| Compound | Symmetry | Case | lab value | Method | Remark | Result |
|---|---|---|---|---|---|---|
| Co4GeSn | P-6m2 | - | - | GGA-PBEsol | - | mean density of states in a window of roughly ±0.2 eV centred on EF 1.373 states/eV per atom; spin polarisation of the electronic states near the Fermi level -43.66 %; largest local magnetic moment (spin contribution) 0.708 μB |
| MnAs4 | P-1 | - | - | PET-OMat-S (machine-learned potential) | - | E_form -0.09 eV/atom |
| Zr2CrB2 | P4/mbm | - | - | r²SCAN | not the ground state | mean density of states in a window of roughly ±0.2 eV centred on EF 0.629 states/eV per atom; spin polarisation of the electronic states near the Fermi level -65.73 %; largest local magnetic moment (spin contribution) 2.095 μB |
| Ge3Si5C4 | Pm | -2.4% biaxial strain in the (100) plane | - | r²SCAN | - | lattice parameter a 4.975 Å; lattice parameter b 2.928 Å; unit-cell edge length c 10.91 Å; mass density 4.249 g/cm³; mean nearest-neighbour distance 1.914 Å; smallest first-neighbour distance of silicon 1.824 Å |
| Ge4S2SeTe | Pm | -1% uniaxial strain along [100] | - | HSE06@PBE | - | calculated E_gap 1.01 eV |
| SnSiO4 | P2 | -1.6% biaxial strain in the (100) plane | - | MACE-MPA-0 (machine-learned potential) | - | volume per atom 14.5 Å3/atom |
| HgZnSe2 | P3m1 | at 1.5 GPa | - | GGA-PBE | - | (V − V0)/V0 -2.881 % |
| ZnSnS2 | P4/mmm | - | - | GGA-PBEsol | - | mass density 5.204 g/cm³; mean nearest-neighbour distance 2.696 Å; lattice parameter a 3.833 Å; unit-cell edge length c 5.391 Å; average of the 6 shortest interatomic distances from the Zn site 2.705 Å |
| monoclinic WP2 | - | at 3 GPa | - | r²SCAN | - | mean density of states in a window of roughly ±0.2 eV centred on EF 0.256 states/eV per atom |
| TiHfGe2Si2 | C2 | - | - | LDA | - | mean density of states in a window of roughly ±0.2 eV centred on EF 0.355 states/eV per atom |
| V5P4Br4 | Cm | - | - | MACE-MPA-0 (machine-learned potential) | - | minimum optical phonon frequency ω_min at the Γ point (imaginary modes negative) 70.82 cm^-1 |
| Sc5AlN6 | P31m | - | - | PET-MAD-S 1.6 (machine-learned potential) | - | bulk modulus K 157 GPa |
| Bi2Te3 | R-3m | - | smallest direct gap = 0.18 eV | HSE | - | calculated direct band gap 0.562 eV |
| Nb2Ru2ZrN5 | Imm2 | at 5 GPa | - | GGA-PBEsol | - | mean density of states in a window of roughly ±0.2 eV centred on EF 0.508 states/eV per atom |
| Pb3Hg2Te5 | C2/m | -2.4% biaxial strain in the (100) plane | - | GGA-PBEsol | - | maximum first-shell bond length around lead 3.190 Å; strain along the (100) plane normal 3.098 % |
| ReW3S2Se6 | Pm | - | - | GFN1-xTB (tight binding) | - | mean density of states in a window of roughly ±0.4 eV centred on EF 0.222 states/eV per atom; G_Hill 29.79 GPa; E_Hill 75.20 GPa; Hill-averaged Poisson ratio 0.262 |
| VHfP2 | Imm2 | - | - | rVV10 | - | mean density of states in a window of roughly ±0.2 eV centred on EF 0.747 states/eV per atom; mean Fermi velocity ⟨vF⟩ 2.052 10⁵ m/s; spin polarisation of the electronic states near the Fermi level -24.95 %; largest local magnetic moment (spin contribution) 0.403 μB |
| La3ScO6 | R3 | - | - | GGA-PBE | - | volume per atom 16.1 Å3/atom |
| SiGe7 | Pmm2 | - | - | GGA-PBE | - | volume per atom 23.5 Å3/atom |
| ZrSi2C3 | I-4m2 | - | - | GGA-PBEsol | - | E_form -0.01 eV/atom |
| monoclinic Cd3TeO6 | - | +1% biaxial strain in the (001) plane | - | HSE06@PBE | - | calculated direct band gap 2.109 eV |
| Nb2LaKO6 | P4/mmm | +3.6% shear strain between [001] and [100] | - | r²SCAN | - | mean density of states in a window of roughly ±0.2 eV centred on EF 0.288 states/eV per atom; strain energy per atom 3.488 meV per atom; τ_shear 2.411 GPa |
| GeSi9 | Cm | +1% uniaxial strain along [010] | - | GGA-PBEsol | - | orientationally averaged effective hole mass (harmonic average) 0.207 m₀; strain energy per atom 1.002 meV per atom; stress along the uniaxial loading direction (positive for tension) 1.561 GPa |
| K2TaNbO6 | P4/mmm | - | - | GGA-PBE | - | volume per atom 13.0 Å3/atom |